Computed values

Q: What does GW (G0W0 from PBE) give for CsMgF3 (Pm-3m)?
A: The calculated direct band gap is 10.48 eV.